Calculated properties

* Ir_3 cluster on α-cristobalite SiO2(101) (2.4 OSiMe3/nm², 2.4 OH/nm²), most stable configuration found, no reaction with the surface: r2SCAN+rVV10 (remark: this method missed its lab check; may include a change of the surface itself; an atom lies within the surface; rests on an intact structure that is metastable against reacting with the surface) binding energy per atom against isolated adatoms (positive if bound) 1.80 eV, energy to detach one atom as an isolated adatom 3.41 eV, energy per atom relative to the bulk metal 3.93 eV, binding energy per atom against free atoms (positive if bound) 3.65 eV
* Sb_2 on Si(111):CH3, one CH3 per outermost Si atom, most stable configuration found, no reaction with the surface: PBEsol (remark: the same calculation in r2SCAN+rVV10 missed its lab check) binding energy per atom against isolated adatoms (positive if bound) 1.74 eV, energy to detach one atom as an isolated adatom 3.48 eV, binding energy per atom against free atoms (positive if bound) 1.79 eV
* clean TiN(100) surface with an adsorbed In_6 cluster, most stable configuration found, no reaction with the surface: RPBE (remark: the same calculation in r2SCAN+rVV10 missed its lab check; a larger cell may hold a lower, longer shape) binding energy per atom against isolated adatoms (positive if bound) 0.52 eV, energy to detach one atom as an isolated adatom 0.44 eV, binding energy per atom against free atoms (positive if bound) 1.64 eV, energy to split into adsorbed clusters of 4 and 2 atoms 0.13 eV, energy to split into adsorbed clusters of 3 and 3 atoms 0.49 eV
* 3-atom indium nucleus on the clean α-Al2O3(0001) surface, most stable configuration found, no reaction with the surface: r2SCAN+rVV10 (remark: this method missed its lab check; the flat form isn't level) binding energy per atom against isolated adatoms (positive if bound) 0.27 eV, energy to detach one atom as an isolated adatom 0.24 eV, binding energy per atom against free atoms (positive if bound) 2.06 eV
* Sb_5 cluster supported on a MoS2 monolayer, most stable configuration found, no reaction with the surface: rev-vdW-DF2 (remark: the same calculation in r2SCAN+rVV10 missed its lab check) binding energy per atom against isolated adatoms (positive if bound) 1.93 eV, energy to detach one atom as an isolated adatom 1.34 eV, binding energy per atom against free atoms (positive if bound) 2.43 eV, energy to split into adsorbed clusters of 3 and 2 atoms 2.05 eV
* 5-atom platinum cluster on oxygen-covered Ru(0001) (1/4 monolayer, hcp hollows, 2×2), most stable configuration found, no reaction with the surface: RPBE (remark: the same calculation in r2SCAN+rVV10 missed its lab check; a larger cell may hold a lower, longer shape; rests on an intact structure that is metastable against reacting with the surface) binding energy per atom against isolated adatoms (positive if bound) 0.23 eV, energy to detach one atom as an isolated adatom 0.12 eV, energy per atom relative to the bulk metal 0.68 eV, binding energy per atom against free atoms (positive if bound) 4.15 eV, energy to split into adsorbed clusters of 3 and 2 atoms 0.51 eV
* a 4-atom In cluster on bare θ-TaN(0001), ending in Ta, lowest form found, unreacted with the surface: r2SCAN+rVV10 (remark: this method missed its lab check; a larger cell may hold a lower, longer shape; the program warned about an electronic state; the slab's magnetism may be an artefact) binding energy per atom against isolated adatoms (positive if bound) 0.25 eV, energy to detach one atom as an isolated adatom 0.41 eV, binding energy per atom against free atoms (positive if bound) 3.73 eV, energy to split into adsorbed clusters of 2 and 2 atoms 0.76 eV